Calculated properties

ZnPbSn2P3Sb (space group P1, No. 1), under biaxial strain of +1% in the (100) plane, other dimensions fixed by PET-OMAD-S (machine-learned potential) (remark: without LO-TO splitting) => top optical phonon 316 cm-1
MoBr6 (space group R-3), at 8 GPa by rVV10 (remark: without LO-TO splitting) => top optical phonon 246 cm-1
TaTe4 (space group P4/mcc, No. 124), under uniaxial strain of +0.8% in the [001] direction by PET-OMAD-S (machine-learned potential) (remark: without LO-TO splitting) => top optical phonon 184 cm-1
Ca2MnO2Cl2 (space group I4/mmm, No. 139) by r2SCAN+rVV10 (remark: without LO-TO splitting) => top optical phonon 589 cm-1
ordered Mg0.5Cd0.5S0.5Se0.5 (space group R3m, No. 160) by DFT (PBEsol) (remark: without LO-TO splitting) => top optical phonon 310 cm-1
ordered HgSe0.75Te0.25 (space group R3m, No. 160), cell parameters taken from Cd4Se3Te by DFT (PBEsol) (remark: without LO-TO splitting) => top optical phonon 178 cm-1
Si4CGe3 (space group Amm2, No. 38) by DFT (PBEsol) (remark: without LO-TO splitting) => top optical phonon 641 cm-1
CsRbBr2F2 (space group I4mm) by optPBE-vdW (remark: without LO-TO splitting) => top optical phonon 269 cm-1
Pb3SnS4 (space group Amm2, No. 38) by DFT (PBEsol) (remark: without LO-TO splitting) => top optical phonon 249 cm-1
GeSbSe3 (space group R-3, No. 148) by r2SCAN+D3(BJ) (remark: without LO-TO splitting) => top optical phonon 322 cm-1
LiHSe (space group Ama2, No. 40) by DFT (PBEsol) (remark: without LO-TO splitting) => top optical phonon 2249 cm-1
AgPbSeF (space group P4/nmm, No. 129), -0.5% (001) biaxial strain by DFT (PBEsol) (remark: without LO-TO splitting) => top optical phonon 249 cm-1
Be3MgSeTe3 (space group R3m, No. 160), under uniaxial strain of -2.4% in the [0001] direction by hybrid DFT (HSE06) (remark: without LO-TO splitting) => top optical phonon 559 cm-1
Ta5W (space group P-3m1, No. 164) by SevenNet-0 (machine-learned potential) (remark: without LO-TO splitting) => top optical phonon 130 cm-1
In2S (space group Cmcm, No. 63), -4.5% (001) biaxial strain by vdW-DF-C09 (remark: without LO-TO splitting) => top optical phonon 222 cm-1
ordered In0.25Al0.75P0.5Sb0.5 (space group Cmm2, No. 35) by DFT (r2SCAN) (remark: without LO-TO splitting) => top optical phonon 375 cm-1